Ta2WMoSi8 [Cmm2], -3% biaxial strain in the (100) plane, other dimensions held by DFT (PBE) → mean distance to the nearest neighbour 2.566 Å, shortest distance from Si to its first shell of neighbours 2.551 Å, longest distance from Si to its first shell of neighbours 2.649 Å
Ga6PAs5 [P3m1], at the lattice parameters of Al6PAs5 by PBE0 → computed band gap 2.15 eV
FeNi2O4 (iron nickel oxide) [Fd-3m], +1% biaxial strain parallel to (001) by DFT (PBEsol) (remark: doubtful) → density of states within about 0.4 eV of the Fermi level 0.765 states/eV per atom, energy relative to the unstrained cell 0.559 meV/atom, mean in-plane stress, positive in tension 1.138 GPa
Sc2O2Se [I4/mmm] by MACE-MPA-0 (machine-learned potential) → bulk modulus 85 GPa